Zn3Ta2O8 (C2/c), Ca_Zn (site 2 of 2), on 1 of 6 sublattice sites by MACE-MPA-0+D3(BJ) (machine-learned potential) → substitutional energy -3.64 eV
YOCl (R-3m), Br substituting for Cl, 1 in 8 by r²SCAN+D3(BJ)-ATM → substitutional energy 0.47 eV
TiNb2C2 (C2/c), Si_C, on 1 of 12 sublattice sites by DFT (r2SCAN) → substitutional energy 3.40 eV
Sc2HfIr9 (P4/mmm), Pt substituting for Ir (site 1 of 4), 1 in 18 by hybrid DFT (HSE06) (remark: doubtful: it includes the strain energy of another functional's geometry) → substitutional energy -0.49 eV
KNaTa2O6 (Fm-3m), Li_Na, on 1 of 4 sublattice sites by hybrid DFT (HSE06) (remark: doubtful: it includes the strain energy of another functional's geometry) → substitutional energy 0.01 eV
MgCd3Zn2Se6 (Cm), As_Se (site 4 of 6), on 1 of 18 sublattice sites by DFT (LDA) (remark: doubtful: it includes the strain energy of another functional's geometry) → substitutional energy 2.19 eV
CaPtAs (Pmc21), Hf_Ca (next to 4 As and 6 Pt), on 1 of 8 sublattice sites by WC (remark: doubtful: it includes the strain energy of another functional's geometry) → substitutional energy 0.87 eV
In5GaN6 (R3), O substituting for N (site 4 of 4), 1 in 12 by PBEsol+D3(BJ) (remark: doubtful: it includes the strain energy of another functional's geometry) → substitutional energy -1.78 eV
Cu2Al3 (P-3m1), Hf substituting for Al (11-fold site), 1 in 27 by DFT (r2SCAN) (remark: doubtful) → substitutional energy 0.64 eV
Ag2SnTe3 (Fdd2), Bi_Te (site 1 of 3), on 1 of 12 sublattice sites by DFT (r2SCAN) → substitutional energy 0.74 eV
Ta2TiSi3C6 (P3m1), B_C (site 5 of 6), on 1 of 18 sublattice sites by hybrid DFT (HSE06) (remark: doubtful: the cell isn't fully relaxed) → substitutional energy 1.39 eV
Hf5In2 (P-1), Pb_In, on 1 of 8 sublattice sites by DFT (PBEsol) → substitutional energy 0.31 eV
Bi2Sb2S3Se3, Si_Sb (6-fold site) in a sheet, on 1 of 12 sublattice sites by DFT (LDA) (remark: doubtful: it includes the strain energy of another functional's geometry) → substitutional energy -0.48 eV
PdGeSe3 (C2/m), Ga substituting for Ge, 1 in 6 by PET-OMat-S (machine-learned potential) (remark: doubtful: it includes the strain energy of another functional's geometry) → substitutional energy -0.23 eV
AgGaSTe (Cc), Ge_Ga, on 1 of 8 sublattice sites by DFT (r2SCAN) → substitutional energy 1.86 eV
Cs3RbCd2Pb2 (Pm), Tl substituting for Pb (site 2 of 2), 1 in 8 by PET-OMat-S (machine-learned potential) → substitutional energy 0.54 eV